DFT results

Task: estimate the r2SCAN+rVV10 result for Ta substituting for Ti in TiCu2Al (space group Fm-3m) (1 in 8) (remark: doubtful: it includes the strain energy of another functional's geometry).
Answer: substitution energy 1.12 eV

Q: What does PBEsol give for a monoclinic BaAg2SnS2Se2(100) slab (space group No. 5) (film thickness 12.3 Å)?
A: The computed smallest direct gap is 0.572 eV.

Task: estimate the r2SCAN+SOC result for a monoclinic LaAsP(001) slab (space group No. 14) (film thickness 10.1 Å) (remark: doubtful: it includes the strain energy of another functional's geometry).
Answer: surface energy 1.04 J/m2

Task: estimate the r2SCAN result for hexagonal Na3Ba3AsSb2 (space group No. 189).
Answer: computed smallest direct gap 1.077 eV

Task: estimate the BEEF-vdW result for Ni5Zn4In (space group P4/mmm).
Answer: density of states within about 0.4 eV of the Fermi level 0.474 states/eV per atom

Task: estimate the rev-vdW-DF2 result for a freestanding sheet of WSnS2Se2 (remark: doubtful).
Answer: work function 5.85 eV

Q: What does PBEsol give for a neutral Ca-on-La antisite in tetragonal CaLa2CoBi (space group No. 123) (30-atom cell, chemical potentials of the pure elements)?
A: The formation energy is 0.38 eV.

Task: estimate the r2SCAN+D3(BJ) result for a sheet of CaOBr (space group C2/m) (2 layers).
Answer: ionization energy 7.78 eV

Q: What does PBEsol give for Si5Ge2CSn2 (space group Cm)?
A: The formation energy is 0.18 eV/atom.

Q: What does r2SCAN give for a Sn-on-Hg substitution in stannite Cu2HgSiTe4 (1/4 substitution)?
A: The computed gap between filled and empty levels is 0.000 eV.

Q: What does r2SCAN give for monoclinic Ga3NAsSb (space group No. 8)?
A: The formation energy is -0.19 eV/atom.

Task: estimate the r2SCAN result for AgCu4 (space group C2/m).
Answer: density of states within about 0.2 eV of the Fermi level 0.280 states/eV per atom

Task: estimate the r2SCAN+D3(BJ) result for Sc substituting for W (site 2 of 2) in Nb2W2S7Te (space group P3m1) (1 in 6).
Answer: substitution energy -1.28 eV

Task: estimate the HISS result for the (100) surface of LaCu2GaSn (space group P4/nmm) (6.6 Å film).
Answer: computed band gap 0.00 eV

Task: estimate the HSE06 result for the (11-20) surface of ZrTa3Al2C2 (space group P3m1) (4.7 Å film).
Answer: work function 3.74 eV

Task: estimate the r2SCAN result for a neutral Cu-on-Mg antisite in tetragonal MgAu5Cu4 (space group No. 123) (cell size N_atoms = 40).
Answer: mean outward shift of the defect site's first shell of neighbours -0.036 Å and largest shift of a host atom 0.141 Å

Q: What does r2SCAN give for orthorhombic Y2ScAu (space group No. 44)?
A: The volume is 26.0 Å³/atom.

Task: estimate the HSE06 result for rhombohedral Ti2Se3 (space group No. 167) (remark: doubtful: it includes the strain energy of another functional's geometry).
Answer: formation energy -1.28 eV/atom

Q: What does r2SCAN+D4 give for an orthorhombic Ca2AuN(110) slab (space group No. 63) (film thickness 3.4 Å)?
A: The electron affinity is 1.91 eV.

Task: estimate the HISS result for a monoclinic Y3RhNi(010) slab (space group No. 11) (film thickness 5.9 Å).
Answer: work function 2.67 eV

Task: estimate the PBEsol result for a neutral C vacancy in hexagonal Sc3C2Sb (space group No. 194) (cell size N_atoms = 36).
Answer: density of states within about 0.4 eV of the Fermi level 0.406 states/eV per atom

Task: estimate the HSE06 result for cubic NaSr4B3N6 (space group No. 229).
Answer: formation energy -1.09 eV/atom

Q: What does HSE06 give for an Au-on-Ag substitution in rhombohedral RhAgF6 (space group No. 148) (1/4 substitution)?
A: The density of states within about 0.4 eV of the Fermi level is 0.133 states/eV per atom, the spin polarisation near the Fermi level is -99.99 %, the net spin moment of the cell is 8 μB and the largest spin moment on one atom is 1.068 μB.

Task: estimate the r2SCAN result for a Mn-on-Ag substitution in trigonal RbKAg2Te2 (space group No. 164) (1/8 substitution) (remark: doubtful: the moment doesn't fit the electron count, so bands are partly filled on this k-mesh).
Answer: computed widest gap near the Fermi level 0.761 eV and computed gap between filled and empty levels 0.000 eV